Co2O(PO4) (space group No. 91); r2SCAN meta-GGA; mass per unit volume 4.42 g/cm3; E_compound − E_competing phases 16 meV per atom; E_coh per atom 5.15 eV per atom
Ti2NbO5 (space group C2/m); r2SCAN+U; mass per unit volume 4.75 g/cm3; E_compound − E_competing phases 78 meV per atom